Calculated properties

* Li3FeHP2O8 (P-1): r²SCAN+U electron density-of-states effective mass 30 m_e, 300 K effective density of conduction-band states N_C 4.2e+21 cm⁻³, separation between the lowest conduction band and the next one of the same spin 0.05 eV, effective hole mass for density of states calculations 29 m_e, effective DOS N_v (T = 300 K) 4e+21 cm⁻³, spacing between the uppermost valence band and the next one of like spin 1.23 eV
* C₇H₁₃ClOPdS (P-1): r²SCAN+rVV10 electron density-of-states effective mass 5.7 m_e, 300 K effective density of conduction-band states N_C 3.4e+20 cm⁻³, ΔE to next CB 0.09 eV, hole effective mass m_h* 12 m_e, effective hole mass for density of states calculations 8.8 m_e, effective DOS N_v (T = 300 K) 6.6e+20 cm⁻³
* Er2GeCl2 (P-3m1): r²SCAN+rVV10 electron density-of-states effective mass 0.99 m_e, 300 K effective density of conduction-band states N_C 2.5e+19 cm⁻³, ΔE to next CB 2.46 eV, hole effective mass m_h* 0.94 m_e, effective hole mass for density of states calculations 2.3 m_e, effective DOS N_v (T = 300 K) 8.7e+19 cm⁻³
* ZnFeGeO₄ (P4₁22): r²SCAN+U electron density-of-states effective mass 0.31 m_e, 300 K effective density of conduction-band states N_C 4.4e+18 cm⁻³, separation between the lowest conduction band and the next one of the same spin 1.66 eV, hole effective mass m_h* 7.2 m_e, effective hole mass for density of states calculations 5.7 m_e, effective DOS N_v (T = 300 K) 3.4e+20 cm⁻³
* Ba₂SrS₃ (Immm): r²SCAN+rVV10 electron density-of-states effective mass 0.88 m_e, 300 K effective density of conduction-band states N_C 2.1e+19 cm⁻³, ΔE to next CB 0.63 eV, hole effective mass m_h* 0.92 m_e, effective hole mass for density of states calculations 2.3 m_e, effective DOS N_v (T = 300 K) 8.9e+19 cm⁻³
* OsBrCl₄ (P-1): r²SCAN+rVV10 electron density-of-states effective mass 11 m_e, 300 K effective density of conduction-band states N_C 9.1e+20 cm⁻³, separation between the lowest conduction band and the next one of the same spin 0.01 eV, hole effective mass m_h* 5.1 m_e, effective hole mass for density of states calculations 7.4 m_e, effective DOS N_v (T = 300 K) 5e+20 cm⁻³
* Cs2OsS4 (P21/m): r²SCAN+rVV10 electron density-of-states effective mass 5.6 m_e, 300 K effective density of conduction-band states N_C 3.3e+20 cm⁻³, separation between the lowest conduction band and the next one of the same spin 0.00 eV, hole effective mass m_h* 13 m_e, effective hole mass for density of states calculations 11 m_e, effective DOS N_v (T = 300 K) 8.7e+20 cm⁻³
* Y4RuCl4 (C2/c): r²SCAN+rVV10 electron density-of-states effective mass 5.9 m_e, 300 K effective density of conduction-band states N_C 3.6e+20 cm⁻³, ΔE to next CB 0.00 eV, hole effective mass m_h* 1.8 m_e, effective hole mass for density of states calculations 4.5 m_e, effective DOS N_v (T = 300 K) 2.4e+20 cm⁻³
* Rb₃Er(PO₄)₂ (P-3m1): DFT-r2SCAN electron density-of-states effective mass 0.46 m_e, 300 K effective density of conduction-band states N_C 7.8e+18 cm⁻³, ΔE to next CB 0.63 eV, hole effective mass m_h* 5.4 m_e, effective hole mass for density of states calculations 12 m_e, effective DOS N_v (T = 300 K) 1e+21 cm⁻³
* Mg₂NiI₆ (P-31m): r²SCAN+U+rVV10 electron density-of-states effective mass 13 m_e, 300 K effective density of conduction-band states N_C 1.2e+21 cm⁻³, separation between the lowest conduction band and the next one of the same spin 0.00 eV, hole effective mass m_h* 1.6 m_e, effective hole mass for density of states calculations 5.7 m_e, effective DOS N_v (T = 300 K) 3.5e+20 cm⁻³
* BaHgSiS₄ (Ama2): r²SCAN+rVV10 electron density-of-states effective mass 4.0 m_e, 300 K effective density of conduction-band states N_C 2e+20 cm⁻³, ΔE to next CB 0.11 eV, hole effective mass m_h* 0.85 m_e, effective hole mass for density of states calculations 1.2 m_e, effective DOS N_v (T = 300 K) 3.1e+19 cm⁻³
* Rb3Fe2Se4 (Pnma): r²SCAN+rVV10 electron density-of-states effective mass 5.4 m_e, 300 K effective density of conduction-band states N_C 3.2e+20 cm⁻³, separation between the lowest conduction band and the next one of the same spin 0.00 eV, hole effective mass m_h* 32 m_e, effective hole mass for density of states calculations 12 m_e, effective DOS N_v (T = 300 K) 1e+21 cm⁻³
* BaGeTeO₆ (P-31c): DFT-r2SCAN electron density-of-states effective mass 0.51 m_e, 300 K effective density of conduction-band states N_C 9.1e+18 cm⁻³, ΔE to next CB 0.45 eV, hole effective mass m_h* 4.7 m_e, effective hole mass for density of states calculations 14 m_e, effective DOS N_v (T = 300 K) 1.2e+21 cm⁻³
* C₆H₁₀N₈S₂ (C2/c): r²SCAN+rVV10 electron density-of-states effective mass 6.4 m_e, 300 K effective density of conduction-band states N_C 4.1e+20 cm⁻³, ΔE to next CB 0.00 eV, hole effective mass m_h* 3.6 m_e, effective hole mass for density of states calculations 7.9 m_e, effective DOS N_v (T = 300 K) 5.5e+20 cm⁻³
* SbSF (Pnma): r²SCAN+rVV10 electron density-of-states effective mass 0.70 m_e, 300 K effective density of conduction-band states N_C 1.5e+19 cm⁻³, ΔE to next CB 0.02 eV, hole effective mass m_h* 1.4 m_e, effective hole mass for density of states calculations 2.5 m_e, effective DOS N_v (T = 300 K) 9.7e+19 cm⁻³
* Er₂(SO₄)₃ (Pbcn): DFT-r2SCAN electron density-of-states effective mass 0.66 m_e, 300 K effective density of conduction-band states N_C 1.4e+19 cm⁻³, ΔE to next CB 0.20 eV, hole effective mass m_h* 11 m_e, effective hole mass for density of states calculations 7.6 m_e, effective DOS N_v (T = 300 K) 5.2e+20 cm⁻³
* Cd(SH)Cl (Pmn2₁): DFT-r2SCAN electron density-of-states effective mass 0.32 m_e, 300 K effective density of conduction-band states N_C 4.6e+18 cm⁻³, ΔE to next CB 2.36 eV, hole effective mass m_h* 0.87 m_e, effective hole mass for density of states calculations 1.5 m_e, effective DOS N_v (T = 300 K) 4.6e+19 cm⁻³
* Na₅InO₄ (Pbca): DFT-r2SCAN electron density-of-states effective mass 0.38 m_e, 300 K effective density of conduction-band states N_C 5.9e+18 cm⁻³, ΔE to next CB 1.43 eV, hole effective mass m_h* 39 m_e, effective hole mass for density of states calculations 24 m_e, effective DOS N_v (T = 300 K) 2.9e+21 cm⁻³
* K₂TlTaO₄ (Fmm2): DFT-r2SCAN electron density-of-states effective mass 2.6 m_e, 300 K effective density of conduction-band states N_C 1e+20 cm⁻³, ΔE to next CB 1.06 eV, hole effective mass m_h* 2.8 m_e, effective hole mass for density of states calculations 3.0 m_e, effective DOS N_v (T = 300 K) 1.3e+20 cm⁻³
* HoMoB₄ (Pbam): DFT-r2SCAN electron density-of-states effective mass 1.7 m_e, 300 K effective density of conduction-band states N_C 5.5e+19 cm⁻³, ΔE to next CB 0.03 eV, hole effective mass m_h* 0.46 m_e, effective hole mass for density of states calculations 1.4 m_e, effective DOS N_v (T = 300 K) 4.3e+19 cm⁻³
* KGeSe₃ (P-1): r²SCAN+rVV10 electron density-of-states effective mass 0.98 m_e, 300 K effective density of conduction-band states N_C 2.4e+19 cm⁻³, ΔE to next CB 0.36 eV, hole effective mass m_h* 1.3 m_e, effective hole mass for density of states calculations 2.2 m_e, effective DOS N_v (T = 300 K) 8.2e+19 cm⁻³
* half-Heusler HfCoBi: DFT-r2SCAN electron density-of-states effective mass 3.7 m_e, 300 K effective density of conduction-band states N_C 1.8e+20 cm⁻³, ΔE to next CB 1.20 eV, hole effective mass m_h* 0.69 m_e, effective hole mass for density of states calculations 2.2 m_e, effective DOS N_v (T = 300 K) 8e+19 cm⁻³
* ZnInAlSe₄ (I-4): r²SCAN+rVV10 electron density-of-states effective mass 0.19 m_e, 300 K effective density of conduction-band states N_C 2.1e+18 cm⁻³, ΔE to next CB 1.06 eV, hole effective mass m_h* 0.74 m_e, effective hole mass for density of states calculations 2.0 m_e, effective DOS N_v (T = 300 K) 7.3e+19 cm⁻³
* Ca₂Ti₂SnO₈ (C2/m): DFT-r2SCAN electron density-of-states effective mass 4.9 m_e, 300 K effective density of conduction-band states N_C 2.7e+20 cm⁻³, ΔE to next CB 0.17 eV, hole effective mass m_h* 4.2 m_e, effective hole mass for density of states calculations 9.2 m_e, effective DOS N_v (T = 300 K) 7e+20 cm⁻³